Computed values

r2SCAN+rVV10 gives a Pbcn ZrO₂ (011) slab in vacuum (8 cation layers) (H₂O adsorbed on both surfaces at 2 per 38 Å² each, indexed to lattice parameters 5.0, 5.6 and 5.2 Å) (remark: the same calculation in HSE06 missed its lab check; the Pbcn crystal isn't quite a minimum; it may have no barrier to the lower form; sensitive to the arrangement of H; only metastable; the k-mesh can miss a band edge) an ionisation potential from the bulk valence band maximum averaged over the two faces of 7.22 eV.
r2SCAN+rVV10 predicts that a free-standing (110) film of 4 cation layers cut from non-polar orthorhombic (Pbcn) HfO2 (indexed on a 4.9 × 5.7 × 5.2 Å cell, with 3 H2O taken up on each face per 39 Å² cell) (remark: the same calculation in HSE06 missed its lab check; some molecules are loosely bound and turn easily; sensitive to the arrangement of H; the k-mesh can miss a band edge) has an ionisation potential from the bulk valence band maximum averaged over the two faces of 7.46 eV.